{"compound": "orthorhombic AlCuNi(100) surface", "space_group": "Imm2, orthorhombic", "system": "film thickness 4.1 Å", "method": "PBE", "mean NN distance [Å]": 2.485, "film thickness (nucleus to nucleus) [Å]": 2.775, "smallest interatomic separation [Å]": 2.447}